First-principles data

formula; space group; method; result; lab value
PdIr3O8; Cmmm, #65; r²SCAN; "D_calc 10.49 g/cm^3; formation energy with respect to competing phases 6 meV/atom; cohesion energy 4.84 eV atom⁻¹; DOS at the Fermi level 0.41 per eV per atom"; -
ZrSn2O6; Pmn21, #31; r²SCAN; "D_calc 6.34 g/cm^3; formation energy with respect to competing phases 24 meV/atom; cohesion energy 5.72 eV atom⁻¹"; -
LiNi3Zn2; P-3m1; r²SCAN; "D_calc 7.73 g/cm^3; formation energy with respect to competing phases 14 meV/atom; cohesion energy 3.24 eV atom⁻¹; DOS at the Fermi level 0.19 per eV per atom"; -
LiBeCr(PO4)2; P3, #143; r2SCAN+U; "D_calc 3.27 g/cm^3; formation energy with respect to competing phases 71 meV/atom"; -
L11 CoPt; -; r²SCAN; "D_calc 15.75 g/cm^3; formation energy with respect to competing phases 88 meV/atom; cohesion energy 5.25 eV atom⁻¹; DOS at the Fermi level 0.87 per eV per atom"; CoPt (phase not stated): density 15.7 g/cm³ (X-ray density)
RbScF3; R-3m; r²SCAN; "D_calc 3.86 g/cm^3; formation energy with respect to competing phases 186 meV/atom; cohesion energy 4.83 eV atom⁻¹"; -
InAl2Sb3; P-4m2, #115; r2SCAN+rVV10; "D_calc 4.78 g/cm^3; formation energy with respect to competing phases 9 meV/atom; cohesion energy 3.30 eV atom⁻¹"; -
Tb2O(SeO3)2; P42/ncm, #138; r²SCAN; "D_calc 6.66 g/cm^3; formation energy with respect to competing phases -29 meV/atom"; -
AgZn2GaSe4; Pc, #7; r²SCAN; "D_calc 5.44 g/cm^3; formation energy with respect to competing phases 16 meV/atom; cohesion energy 3.02 eV atom⁻¹"; -
ScMg7N2; P-3m1, #164; r²SCAN; "D_calc 2.23 g/cm^3; formation energy with respect to competing phases 45 meV/atom; cohesion energy 3.18 eV atom⁻¹; DOS at the Fermi level 0.19 per eV per atom"; -
Mn3Fe4Co8Ga; Pm-3m, #221; r²SCAN; "D_calc 8.40 g/cm^3; formation energy with respect to competing phases 20 meV/atom; cohesion energy 4.52 eV atom⁻¹; DOS at the Fermi level 0.35 per eV per atom"; -
RbCo5S8; C2/m, #12; r²SCAN; "D_calc 4.62 g/cm^3; formation energy with respect to competing phases 15 meV/atom; cohesion energy 4.03 eV atom⁻¹"; -
ScCo2In; Fm-3m, #225; r²SCAN; "D_calc 7.48 g/cm^3; formation energy with respect to competing phases 60 meV/atom; cohesion energy 4.19 eV atom⁻¹; DOS at the Fermi level 0.55 per eV per atom"; -
Ba4ZnGaN4; C2/m, #12; optB86b-vdW; "D_calc 5.57 g/cm^3; formation energy with respect to competing phases 38 meV/atom; DOS at the Fermi level 0.36 per eV per atom"; -
BaMgSnWO6; R3m; r²SCAN; "D_calc 6.92 g/cm^3; formation energy with respect to competing phases 91 meV/atom; cohesion energy 5.72 eV atom⁻¹"; -
Ca3Ni8ScO16; Pm, #6; r²SCAN; "D_calc 5.50 g/cm^3; formation energy with respect to competing phases 16 meV/atom; cohesion energy 5.13 eV atom⁻¹; DOS at the Fermi level 0.26 per eV per atom"; -